Computed values

| Compound | Space group | System | measured | Method | Remark | Result |
|---|---|---|---|---|---|---|
| Ti<sub>2</sub>Co<sub>3</sub>RhIn<sub>2</sub> | Pn-3m, #224 | - | - | DFT (PBEsol) | - | energy of formation -0.36 eV per atom |
| MgTiNb2 | P21/m | - | - | DFT (r2SCAN) | - | density 5.69 g/cm³; energy above competing phases 25 meV/atom; cohesive energy 4.79 eV/atom; states at Fermi level 1.01 per eV per atom |
| Ca<sub>2</sub>SiO<sub>4</sub> | Pc, #7 | - | Ca2SiO4 (phase not stated): formation enthalpy = -538 kcal/mol (298 K) | DFT (r2SCAN) | - | energy of formation -3.03 eV per atom |
| AuIn<sub>2</sub>GaO<sub>5</sub> | P-3m1, #164 | - | - | DFT (r2SCAN) | - | net moment 0.00 μB per atom |
| Ba<sub>4</sub>Mn<sub>2</sub>Ti<sub>2</sub>O<sub>11</sub> | P4<sub>2</sub>/mmc, #131 | (112) surface | - | DFT (r2SCAN) | - | surface energy 1.15 J/m² |
| NbCo<sub>2</sub>CdP<sub>3</sub> | P4/nmm, #129 | - | - | r2SCAN+rVV10 | the magnetic order is undecided | net moment 0.11 μB per atom |
| CuMgMnPtSe<sub>4</sub> | P-3m1, #164 | - | - | r2SCAN+rVV10 | - | largest atomic moment 4.37 μB; magnetisation 0.00 T; size of the spin polarisation at Fermi level 28 %; lead of parallel spins over the best other order -82 meV per magnetic atom |
| rock-salt ZrN | Fm-3m | (100) surface | ZrN (Fm-3m): work function = 3.9 eV | DFT (r2SCAN) | - | work function 2.10 eV |